DFT results

Compound, Space group, System, Method, Remark, Defect formation enthalpy ΔHf [eV]
tetragonal FrLiWO₄, I-4, "neutral O interstitial, pure-element reservoirs, 28-atom supercell", PBEsol, doubtful: the cell isn't fully relaxed, 2.92